crystal; space group; case; functional; result
eulytine (bismuth orthosilicate); -; point defect Rh_Si, 1 out of 6; revM11; "theoretical HOMO-LUMO gap 7.959 eV; total spin moment per cell 1 Bohr magnetons; largest on-site spin moment 0.624 Bohr magnetons"
Hf-Zr-Fe-Al compound Hf2ZrFe6Al3; Immm, orthorhombic; -; PBEsol; V/N 13.2 Å3/atom